Computed values

| formula | space group | case | theory | remark | result |
|---|---|---|---|---|---|
| LiPaO3 | R-3m, no. 166 | - | r2SCAN+rVV10 | - | volumetric mass density 7.72 g/cc; formation energy ΔEcp relative to the most competing phases 25 meV/atom; cohesive energy per atom 6.83 eV per atom |
| HgTh(AsO4)2 | I-4m2, no. 119 | - | r2SCAN+rVV10 | - | atomic volume 13.9 Å3/atom |
| Hf2N2ICl | Pmmn, no. 59 | - | r2SCAN+D4 | - | net magnetic moment μ 0.00 μB per atom |
| SrSF | I4/mmm, no. 139 | - | DFT (r2SCAN) | - | net magnetic moment μ 0.00 μB per atom |
| CuAuO3 | Cc | (11-1) surface | r2SCAN+rVV10 | may be polar | E_surf 1.17 J/m² |
| HfO2: polar orthorhombic HfO2 with 1 H added, in charge state +1, structure 340821 | - | - | PBEsol | - | energy relative to the initial configuration -0.73 eV |
| YPdAl2 | Cmcm, no. 63 | - | DFT (r2SCAN) | - | ΔEf -0.83 eV per atom |
| LiInSiO4 | Pnma, no. 62 | - | r2SCAN+rVV10 | - | electron DOS mass 0.42 m0; electron effective mass in the lightest direction 0.38 m0; effective electron mass mn* in the direction of largest mass 0.51 m0; vertical energy gap from the conduction band edge to the next band up 1.75 eV; m*_DOS,h 8.59 m0; hole effective mass in the lightest direction 1.47 m0 |